At the r²SCAN level, MnCu4Te3Se (Cm) shows a D(E) averaged from about 0.4 eV below to about 0.4 eV above EF of 0.463 states/eV per atom, a spin polarisation in the vicinity of the Fermi level of 25.79 %, a largest atomic spin magnetic moment of 3.994 Bohr magnetons and a ΔH_mix relative to Cu4MnSe4 (I-42m) and Cu4MnTe4 (I-42m) of 4.232 meV/atom.
At the LDA level, Al4Pt3IrY2 (P-4m2) shows a D(E) averaged from about 0.4 eV below to about 0.4 eV above EF of 0.550 states/eV per atom.